Computed values

compound & space group & case & theory & work function [eV] & measured \\
\hline
BaAuGa & #198 & (210) surface & r²SCAN & 2.98 & - \\
ThCoGa₄ & #63 & (110) surface, NSP calculation & r²SCAN+rVV10 & 3.76 & - \\
ε-Ag₃Sn & #59 & (100) surface & r²SCAN & 4.26 & - \\
B2 ZrIr & - & (111) surface & PBE & 3.30 & - \\
Ca₄Al₃Si₃ & #164 & (0001) surface, alt. termination & r²SCAN & 3.12 & - \\
AuBe₂ & #227 & (110) surface & PBE & 4.87 & - \\
CsYbP & #129 & (001) surface & r²SCAN+rVV10 & 2.18 & - \\
Pa₂Mo & #140 & (001) surface & r²SCAN+rVV10 & 3.70 & - \\
MgMo₄B₄ & #59 & (001) surface & r²SCAN+rVV10 & 2.78 & - \\
Zr2Rh & I4/mcm & (101) surface & PBE & 3.73 & - \\
BaPtP & #198 & (100) surface & r²SCAN & 2.99 & - \\
LiY₂Ru & #225 & (110) surface & r²SCAN+rVV10 & 3.46 & - \\
YbAu₂ & #74 & (121) surface & r²SCAN+rVV10 & 3.73 & - \\
AcIr₂ & #227 & (111) surface & PBE & 2.72 & - \\
Cs₄LiSiO₄ & #2 & (12̄0) surface & PBE & 1.82 & - \\
CaRu₂As₂ & #139 & (001) surface & r²SCAN+rVV10 & 2.08 & - \\
TaV & #65 & (010) surface & r²SCAN+rVV10 & 4.69 & - \\
rutile TaO₂ & #136 & (101) surface & r²SCAN & 3.39 & - \\
Pd₂BiTe & #187 & (112̄2) surface & r²SCAN & 4.42 & - \\
GaZrS₂ & #166 & (0001) surface & r²SCAN+rVV10 & 3.58 & - \\
RaPtP & P213 & (100) surface & r²SCAN & 2.45 & - \\
MgCu2-type BaRh₂ & - & (211) surface & PBE & 3.01 & - \\
C49-TiSi₂ & - & (130) surface & PBE & 4.28 & TiSi2 (Fddd): work function 4.1 eV \\
Ir₂AlB₂ & #139 & (101) surface & PBE & 4.29 & - \\